Calculated properties

Mg2GeSiO6 (R3), R3 order with 100% unlike pairs | rigid-ion Morse (force field) | relative energy vs. the R3 ordering with 25% heteroatomic pairs: -11.91 meV atom⁻¹